OH-terminated α-cristobalite SiO₂(101) with 4.9 single Si-OH groups per nm², band of the symmetric C-H stretch of CH3 bonded to Si (3 modes per cell) at the reacting site before the step O-SiMe3* + Si2Cl6 → O-Si(SiCl3)Cl2* + SiMe3Cl (earlier: SiMe3(NMe2) binds at O-H and loses NMe2 as HNMe2; SiCl3 = trichlorosilyl), cell area 1.6 nm² / PBEsol (remark: such values missed their lab check in r2SCAN+rVV10) / intensity-weighted band center in the harmonic approximation: 2945 cm-1
(0001)-oriented α-Al₂O₃ with a hydroxylated surface (15.3 bridging OH sites/nm²), band of the torsion of CH3 bonded to Al (one mode per cell) at the reacting site after the step O-SiMe3* + Al2Me6 → O-Al2Me5* + SiMe4 (earlier: SiMe3(NMe2) binds at O-H and loses NMe2 as HNMe2), cell area 1.4 nm² / PBEsol (remark: such values missed their lab check in r2SCAN+rVV10; the product may have lower forms; less sure, as it couples to atoms that were held) / harmonic wavenumber: 307 cm-1